Compound & Symmetry & Case & Functional & Remark & Result \\
\hline
SnCoSc$_2$O$_6$ & R3 & nitrogen incorporated on the oxygen sublattice ($\mathrm{N_{O}}$) (site 1 of 2), substituted fraction x = 1/24 & r2SCAN+rVV10 & - & net spin magnetization integrated over the cell 13 Bohr magnetons; largest local spin magnetic moment μ$_{spin}$ 2.843 Bohr magnetons \\
theta-Al$_2$O$_3$ & - & phosphorus incorporated on the oxygen sublattice ($\mathrm{P_{O}}$) (site 1 of 3), substituted fraction x = 1/36 & LDA & - & net spin magnetization integrated over the cell 1 Bohr magnetons; largest local spin magnetic moment μ$_{spin}$ 0.684 Bohr magnetons \\
davemaoite (CaSiO$_3$) & Pm$\bar{3}$m & palladium incorporated on the calcium sublattice ($\mathrm{Pd_{Ca}}$), doped with 25% palladium & HSE06 & - & net spin magnetization integrated over the cell 2 Bohr magnetons; largest local spin magnetic moment μ$_{spin}$ 1.385 Bohr magnetons \\
Al$_3$NiCo$_3$ & R3m & ruthenium incorporated on the cobalt sublattice ($\mathrm{Ru_{Co}}$) (site 1 of 3), doped with 8.33% ruthenium & r²SCAN & doubtful & net spin magnetization integrated over the cell 20.18 Bohr magnetons \\
AgCNS & Pnnm & mercury incorporated on the silver sublattice ($\mathrm{Hg_{Ag}}$), substituted fraction x = 1/8 & MS1 & doubtful: the moment doesn't fit the electron count, so bands are partly filled on this k-mesh & net spin magnetization integrated over the cell 0.779 Bohr magnetons; largest local spin magnetic moment μ$_{spin}$ 0.258 Bohr magnetons \\
PtRuBaO$_6$ & P312 & neutral missing oxygen atom ($\mathrm{v_{O}}$), 27-atom supercell & HISS & - & net spin magnetization integrated over the cell 6 Bohr magnetons; largest local spin magnetic moment μ$_{spin}$ 1.856 Bohr magnetons \\
Cu$_2$MgO$_4$ & Imma & nitrogen incorporated on the oxygen sublattice ($\mathrm{N_{O}}$) (next to 2 Cu and 2 Mg), doped with 12.5% nitrogen & HISS & - & net spin magnetization integrated over the cell 5.001 Bohr magnetons; largest local spin magnetic moment μ$_{spin}$ 1.166 Bohr magnetons \\
MnSb$_4$Se$_7$ & C2/m & arsenic incorporated on the selenium sublattice ($\mathrm{As_{Se}}$) (next to 1 Mn and 3 Sb), substituted fraction x = 1/21 & PBEsol & not the ground state & net spin magnetization integrated over the cell 14 Bohr magnetons; largest local spin magnetic moment μ$_{spin}$ 4.148 Bohr magnetons \\
Y2Co3ZnGe4 & C222 & Lu substituting for Y, 1 in 6 & r²SCAN & doubtful & net spin magnetization integrated over the cell 3.864 Bohr magnetons \\
AuCs$_3$O & P6$_3$/mmc & neutral missing oxygen atom ($\mathrm{v_{O}}$), 30-atom supercell & PBEsol & doubtful & net spin magnetization integrated over the cell 0.243 Bohr magnetons; largest local spin magnetic moment μ$_{spin}$ 0.003 Bohr magnetons \\
Cr$_2$MnSrO$_8$ & P$\bar{3}$ & vanadium incorporated on the chromium sublattice, substituted fraction x = 1/6 & r2SCAN+rVV10 & not the ground state & net spin magnetization integrated over the cell 14 Bohr magnetons; largest local spin magnetic moment μ$_{spin}$ 3.721 Bohr magnetons \\
Cr$_2$Ag$_2$O$_7$ & P$\bar{1}$ & magnesium incorporated on the silver sublattice ($\mathrm{Mg_{Ag}}$) (5-fold site), substituted fraction x = 1/8 & SOGGA11 & - & net spin magnetization integrated over the cell 1 Bohr magnetons; largest local spin magnetic moment μ$_{spin}$ 0.545 Bohr magnetons \\
BiSc$_2$LiO$_6$ & R3 & neutral missing scandium atom ($\mathrm{v_{Sc}}$) (site 2 of 2), 40-atom supercell & EV93 & - & net spin magnetization integrated over the cell 2.994 Bohr magnetons; largest local spin magnetic moment μ$_{spin}$ 0.554 Bohr magnetons \\
spinel Ni$_2$GeO$_4$ & - & chromium incorporated on the nickel sublattice ($\mathrm{Cr_{Ni}}$), substituted fraction x = 1/8 & OFR2 & doubtful: the moment doesn't fit the electron count, so bands are partly filled on this k-mesh & net spin magnetization integrated over the cell 16.16 Bohr magnetons; largest local spin magnetic moment μ$_{spin}$ 2.810 Bohr magnetons \\
Cs2PuCl6 & P-3m1 & S substituting for Cl, 1 in 18 & PBEsol+U & doubtful & net spin magnetization integrated over the cell 11 Bohr magnetons; largest local spin magnetic moment μ$_{spin}$ 4.006 Bohr magnetons \\
3R-InAgO$_2$ & - & tantalum incorporated on the silver sublattice ($\mathrm{Ta_{Ag}}$), substituted fraction x = 1/7 & r²SCAN & - & net spin magnetization integrated over the cell 2.074 Bohr magnetons \\